With r2SCAN meta-GGA, we obtain for a dilute Se solute in TiTa2C3 [Immm] a solution enthalpy ΔH_sol of selenium of 2.34 eV, a Se dissolution enthalpy under solute-saturated conditions of 3.71 eV and a ΔV per Se atom of 13.9 Å3.